Within r²SCAN+rVV10, Sn2GeTe3 in Immm (remark: has imaginary modes; may be too low, without LO-TO splitting) is found to have a highest phonon frequency of 151 cm-1.
Within r²SCAN + SOC, HoIrSi3 in I4mm, tetragonal (remark: The undoped crystal's own electrons and holes change the coefficient by 10 μV/K or more up to 10²¹ per cm³ at 300 K, up to 10²¹ at 600 K and up to 10²¹ at 900 K, and the second set's often at heavier doping and lower temperature too. Those values hang on the overlap, and on giving electrons and holes the same relaxation time. In the DFT code and without spin-orbit coupling, HSE06 gives these bands no gap) is found to have a undoped Seebeck coefficient with scattering by density of states (300 K) of 7 μV/K, a undoped Seebeck coefficient with scattering by density of states (600 K) of 10 μV/K and a undoped Seebeck coefficient with scattering by density of states (900 K) of 14 μV/K.